DFT results

PET-OMAD-S (machine-learned potential) gives neutral V_{Ta} (next to 4 Ta and 4 Ti) in TiTa3 (space group P4/mmm) (Ti-rich limit, 32-atom supercell) a ΔE_f of 2.48 eV. DFT-HSE06 gives Ga2Te3 (space group Cc) an average bond length from Te to its 2 closest atoms of 2.633 Å. DFT-r2SCAN predicts that Te_{Se} (next to 4 Zn) in Cd2Zn2SSe3 (space group R3m) (1 out of 12) has an a-axis length of 4.127 Å, a c of 41.04 Å, a mean dopant-site bond length (CN = 4) of 2.607 Å and a relative change in volume per atom of 1.551 %. PET-MAD-S 1.6 (machine-learned potential) predicts that Zn2SnSeS3 (space group Cm) has a shear modulus (VRH average) of 26.25 GPa, a polycrystalline Young's modulus (Hill) of 66.48 GPa, a maximum phonon frequency at Γ (simulation cell) of 328.0 1/cm, a ΔE_mix vs. P-42m Zn2SnSe4 and P-42m Zn2SnS4 of 2.173 meV atom⁻¹, a polycrystalline Poisson's ratio ν (Hill average) of 0.266 and a polycrystalline longitudinal sound velocity of 4.352 km s⁻¹.